DFT results

Formula	Case	Method	Shortest Ti-H distance [Å]	Ti-F distance [Å]
gaseous TiH2F⁺	triplet, rearranged, cation of: fluorodihydridotitanium	ωB97X-D3(BJ)	2.108	1.750